Calculated properties

* zinc-blende AsGa, substitutional phosphorus on the gallium site (P(Ga)), neutral, 1e20 defects/cm³: HSE06 (partly with r2SCAN force constants) + T-matrix and Boltzmann transport (remark: the same calculation in r2SCAN missed its lab check; from a small supercell, whose images affect the defect strongly; the force constants are rough) reduction of the lattice thermal conductivity at 300 K 65 %, added thermal resistivity at 300 K 40 m K/kW
* 4H-SiC (P63mc), S on C's site, 4H polytype, hexagonal (h) C site, charge +2, no free-carrier scattering, 1e20 defects/cm³, averaged over directions: HSE06 (partly with r2SCAN force constants) + T-matrix and Boltzmann transport (remark: the same calculation in r2SCAN missed its lab check on dopants that give free carriers; the defect's scattering is probably a little low) reduction of the lattice thermal conductivity at 300 K 36 %, added thermal resistivity at 300 K 1.2 m K/kW
* wurtzite GaN (P63mc), Ge on Ga's site, charge +1, no free-carrier scattering, 1e20 defects/cm³, averaged over directions: r2SCAN + T-matrix and Boltzmann transport (remark: this method missed its lab check on dopants that give free carriers; the defect's scattering is probably a little low) reduction of the lattice thermal conductivity at 300 K 12 %, added thermal resistivity at 300 K 0.56 m K/kW
* wurtzite OZn (P6₃mc), substitutional magnesium on the zinc site (Mg(Zn)), neutral, 1e20 defects/cm³, averaged over directions: PBEsol (partly with r2SCAN force constants) + T-matrix and Boltzmann transport (remark: the same calculation in r2SCAN missed its lab check) reduction of the lattice thermal conductivity at 300 K 9.3 %, added thermal resistivity at 300 K 2.2 m K/kW
* β-Si3N4 (P63/m), B on Si's site, charge -1, no free-carrier scattering, 1e20 defects/cm³, averaged over directions: HSE06 (partly with r2SCAN force constants) + T-matrix and Boltzmann transport (remark: the same calculation in r2SCAN missed its lab check on dopants that give free carriers; the defect's scattering is probably a little low; this method makes the pure crystal's conductivity far too high; a defect's relative effect may be much too large) reduction of the lattice thermal conductivity at 300 K 17 %
* bixbyite In2O3 (Ia-3), Rh on In's site, S6-symmetric In site, neutral, 1e20 defects/cm³: HSE06 (partly with r2SCAN force constants) + T-matrix and Boltzmann transport (remark: the same calculation in r2SCAN missed its lab check) reduction of the lattice thermal conductivity at 300 K 3.1 %, added thermal resistivity at 300 K 2.5 m K/kW
* corundum-type Ga₂O₃, substitutional indium on the gallium site (In(Ga)), neutral, 1e20 defects/cm³, averaged over directions: PBEsol (partly with r2SCAN force constants) + T-matrix and Boltzmann transport (remark: the same calculation in r2SCAN missed its lab check) reduction of the lattice thermal conductivity at 300 K 5.0 %, added thermal resistivity at 300 K 3.4 m K/kW
* MgO (magnesium oxide) (Fm3̄m), substitutional lithium on the magnesium site (Li(Mg)), charge -1, no free-carrier scattering, 1e20 defects/cm³: PBEsol (partly with r2SCAN force constants) + T-matrix and Boltzmann transport (remark: the same calculation in r2SCAN missed its lab check on dopants that give free carriers; the defect's scattering is probably a little low) reduction of the lattice thermal conductivity at 300 K 9.4 %, added thermal resistivity at 300 K 1.9 m K/kW
* zinc-blende GeSi (F-43m), Zr on Ge's site, ordered model, neutral, Zr relaxed off the site, 1e20 defects/cm³: PBEsol (partly with r2SCAN force constants) + T-matrix and Boltzmann transport (remark: the same calculation in r2SCAN missed its lab check; from a small supercell, whose images affect the defect strongly; the real, disordered material conducts heat much less well) reduction of the lattice thermal conductivity at 300 K 64 %, added thermal resistivity at 300 K 17 m K/kW
* baddeleyite-type HfO₂, substitutional titanium on the hafnium site (Ti(Hf)), neutral, 1e20 defects/cm³, averaged over directions: r2SCAN + T-matrix and Boltzmann transport (remark: this method missed its lab check; the host's anharmonic force constants fit less well than usual) reduction of the lattice thermal conductivity at 300 K 6.8 %, added thermal resistivity at 300 K 5.6 m K/kW
* corundum (Al₂O₃), substitutional bromine on the oxygen site (Br(O)), charge +1, no free-carrier scattering, 1e20 defects/cm³, averaged over directions: PBEsol (partly with r2SCAN force constants) + T-matrix and Boltzmann transport (remark: the same calculation in r2SCAN missed its lab check on dopants that give free carriers; the defect's scattering is probably a little low) reduction of the lattice thermal conductivity at 300 K 27 %, added thermal resistivity at 300 K 10 m K/kW
* ZnInGaO₄ (zinc indium gallium oxide) (R3m), substitutional niobium on the gallium site (Nb(Ga)), ordered model, charge +2, no free-carrier scattering, 1e20 defects/cm³, averaged over directions: HSE06 (partly with r2SCAN force constants) + T-matrix and Boltzmann transport (remark: the same calculation in r2SCAN missed its lab check on dopants that give free carriers; the defect's scattering is probably a little low; the real, disordered material conducts heat much less well; probably a little high, from the phonon mesh) reduction of the lattice thermal conductivity at 300 K 11 %, added thermal resistivity at 300 K 4.7 m K/kW